Calculated properties

Calculations on In2Zr8C3N3 (P-3m1) with r²SCAN yield an unscreened plasma energy of the conduction electrons of 2.63 eV, a lowest principal unscreened plasma frequency of 1.72 eV, a ħω of the lowest plasmon of 14.87 eV, a total solar absorptance of an opaque surface of 44 %, a visible light transmittance of a 10 nm film of 23 % and a hyperbolic spectral bandwidth Δ(ħω) of 0.00 eV. Calculations on SnGaPdIrSr (P4/nmm) with r²SCAN yield an unscreened plasma energy of the conduction electrons of 4.33 eV, a lowest principal unscreened plasma frequency of 3.25 eV, a ħω of the lowest plasmon of 12.59 eV, a Q_LSP (−ε′/ε″) at 633 nm of 0.55, a total solar absorptance of an opaque surface of 39 % and a visible light transmittance of a 10 nm film of 32 %. Calculations on intermetallic La2Cu2Ag3 (C2/m) with r²SCAN yield an unscreened plasma energy of the conduction electrons of 3.75 eV, a lowest principal unscreened plasma frequency of 3.05 eV, a ħω of the lowest plasmon of 10.39 eV, a Q_LSP (−ε′/ε″) at 633 nm of 0.35, a total solar absorptance of an opaque surface of 39 % and a visible light transmittance of a 10 nm film of 29 %. With r²SCAN, we obtain for the strontium nickel boride SrNi3B (Imma) an unscreened plasma energy of the conduction electrons of 2.93 eV, a lowest principal unscreened plasma frequency of 2.65 eV, a ħω of the lowest plasmon of 8.60 eV, a Q_LSP (−ε′/ε″) at 633 nm of 0.28, a total solar absorptance of an opaque surface of 42 % and a visible light transmittance of a 10 nm film of 27 %. With r²SCAN, we obtain for intermetallic PtCu15Au4 (P4/mmm) an unscreened plasma energy of the conduction electrons of 6.50 eV, a lowest principal unscreened plasma frequency of 6.27 eV, a Q_LSP (−ε′/ε″) at 633 nm of 1.0, a total solar absorptance of an opaque surface of 24 %, a visible light transmittance of a 10 nm film of 35 % and a hyperbolic spectral bandwidth Δ(ħω) of 0.00 eV. Calculations on intermetallic Ca2RhAg (Fm-3m) with r²SCAN yield an unscreened plasma energy of the conduction electrons of 3.50 eV, a ħω of the lowest plasmon of 4.71 eV, a width of the transparency window above the plasmon of 0.00 eV, a Q_LSP (−ε′/ε″) at 633 nm of 0.62, a total solar absorptance of an opaque surface of 31 % and a visible light transmittance of a 10 nm film of 34 %. Calculations on intermetallic NiIrZn2 (P4/mmm) with r²SCAN yield an unscreened plasma energy of the conduction electrons of 5.55 eV, a lowest principal unscreened plasma frequency of 5.07 eV, a Q_LSP (−ε′/ε″) at 633 nm of 0.16, a total solar absorptance of an opaque surface of 39 %, a visible light transmittance of a 10 nm film of 22 % and an average interband dielectric loss factor ε″ over the 800–2500 nm band of 25. With r²SCAN, we obtain for Co2WGa (P4/mmm) an unscreened plasma energy of the conduction electrons of 4.61 eV, a lowest principal unscreened plasma frequency of 3.96 eV, a ħω of the lowest plasmon of 21.67 eV, a total solar absorptance of an opaque surface of 43 %, a visible light transmittance of a 10 nm film of 23 % and a hyperbolic spectral bandwidth Δ(ħω) of 0.00 eV. Calculations on intermetallic SrRhZnSn2 (P4/nmm) with r²SCAN yield an unscreened plasma energy of the conduction electrons of 4.59 eV, a lowest principal unscreened plasma frequency of 3.41 eV, a ħω of the lowest plasmon of 12.06 eV, a Q_LSP (−ε′/ε″) at 633 nm of 0.13, a total solar absorptance of an opaque surface of 40 % and a visible light transmittance of a 10 nm film of 28 %. With r2SCAN+rVV10, we obtain for Ce4FeBi2 (I4/mmm) an unscreened plasma energy of the conduction electrons of 2.28 eV, a lowest principal unscreened plasma frequency of 1.53 eV, a ħω of the lowest plasmon of 11.18 eV, a total solar absorptance of an opaque surface of 55 %, a visible light transmittance of a 10 nm film of 25 % and a hyperbolic spectral bandwidth Δ(ħω) of 0.00 eV. Calculations on intermetallic Zr2NbGa (P4/mmm) with r²SCAN yield an unscreened plasma energy of the conduction electrons of 4.56 eV, a lowest principal unscreened plasma frequency of 3.11 eV, a ħω of the lowest plasmon of 17.39 eV, a total solar absorptance of an opaque surface of 41 %, a visible light transmittance of a 10 nm film of 22 % and a hyperbolic spectral bandwidth Δ(ħω) of 0.00 eV. With r²SCAN, we obtain for intermetallic MgNi2Al (Fm-3m) an unscreened plasma energy of the conduction electrons of 6.98 eV, a ħω of the lowest plasmon of 16.00 eV, a Q_LSP (−ε′/ε″) at 633 nm of 0.33, a total solar absorptance of an opaque surface of 37 %, a visible light transmittance of a 10 nm film of 41 % and an average interband dielectric loss factor ε″ over the 800–2500 nm band of 7.5. Calculations on Ba4PI3 (Cmmm) with r2SCAN+rVV10 yield an unscreened plasma energy of the conduction electrons of 2.69 eV, a lowest principal unscreened plasma frequency of 2.61 eV, a ħω of the lowest plasmon of 1.69 eV, a width of the transparency window above the plasmon of 0.48 eV, a total solar absorptance of an opaque surface of 65 % and a visible light transmittance of a 10 nm film of 85 %. Calculations on intermetallic SrRuSn2 (P21/m) with r²SCAN yield an unscreened plasma energy of the conduction electrons of 2.98 eV, a lowest principal unscreened plasma frequency of 2.61 eV, a ħω of the lowest plasmon of 13.56 eV, a total solar absorptance of an opaque surface of 50 %, a visible light transmittance of a 10 nm film of 30 % and a hyperbolic spectral bandwidth Δ(ħω) of 0.00 eV. Calculations on Sc2Pt2GeSi3 (Cm) with r²SCAN yield an unscreened plasma energy of the conduction electrons of 3.13 eV, a lowest principal unscreened plasma frequency of 3.02 eV, a ħω of the lowest plasmon of 18.44 eV, a total solar absorptance of an opaque surface of 46 %, a visible light transmittance of a 10 nm film of 19 % and a hyperbolic spectral bandwidth Δ(ħω) of 0.00 eV. Calculations on the gold germanide Au12Ge (Im-3) with r²SCAN yield an unscreened plasma energy of the conduction electrons of 5.17 eV, a Q_LSP (−ε′/ε″) at 633 nm of 0.67, a total solar absorptance of an opaque surface of 28 %, a visible light transmittance of a 10 nm film of 28 % and an average interband dielectric loss factor ε″ over the 800–2500 nm band of 51.